Calculated properties

Y<sub>3</sub>ScO<sub>6</sub> (R-3, #148), ε_[11-20] = -1%, uniaxial by MACE-MPA-0 (machine-learned potential) -> E<sub>strain</sub> 0.784 meV atom⁻¹, longitudinal stress in uniaxial tension (+) or compression (−) -1.729 GPa
MgPt<sub>3</sub>Se<sub>8</sub> (R-3m, #166) by r²SCAN+D3(BJ) -> lowest q = 0 optical phonon frequency ν<sub>opt</sub> (minus sign if imaginary) 57.26 cm^-1